Computed values

According to r2SCAN meta-GGA, In substituting for Ga in B2 CoGa in Pm-3m (1 in 16) has a substitution energy of 1.31 eV.
At the SOGGA11 level, In(Pd) (site 1 of 3) in ZnPd4Ca2Ge3 in No. 115 (1 in 16) (remark: doubtful: it includes the strain energy of another functional's geometry) shows a substitution energy of 1.09 eV.
At the r2SCAN meta-GGA level, Br(S) (site 1 of 2) in PtLa4SeS2 in No. 10 (1 in 8) shows a substitution energy of 1.54 eV.
According to optB86b-vdW, Au substituting for Sb (3-fold site) in Sb2AsS2 in C2/m (1 in 12) (remark: doubtful: it includes the strain energy of another functional's geometry) has a substitution energy of 1.54 eV.
According to PBEsol+D3(BJ), Si(N) (site 5 of 8) in Al7InN8 in No. 6 (1 in 16) (remark: doubtful: it includes the strain energy of another functional's geometry) has a substitution energy of 8.75 eV.
According to rMS-RPBEl, N substituting for H (1-fold site) in Ca4Rh3H12 in Im-3m (1 in 24) (remark: doubtful: it includes the strain energy of another functional's geometry) has a substitution energy of 0.87 eV.
According to HSE06 hybrid DFT, Ga(In) in InZr2Mg in No. 123 (1 in 8) has a substitution energy of -0.16 eV.
According to BEEF-vdW, Ge(Si) in AlNb4SiC2 in No. 187 (1 in 4) (remark: doubtful: it includes the strain energy of another functional's geometry) has a substitution energy of 0.21 eV.